low-density non-crystalline InGaZnO4 (mass density 5.53 g/cm³), O atom (bonded to 2 In and 2 Zn at 2.02 to 2.22 Å), undefected host, quenched structure no. 6 by r2SCAN with semicore states (remark: such values missed their lab check; a learned potential made the glass) → nuclear quadrupole coupling constant C_Q of ¹⁷O 1.47 MHz